DFT results

- hafnium disilicide (space group Fddd, no. 70): DFT (r2SCAN) shear modulus 109 GPa, Young modulus 261 GPa